Computed values

Task: estimate the r²SCAN+rVV10 result for Mn2Zr3Se8 in C2/m.
Answer: effective mass of electrons 0.49 m₀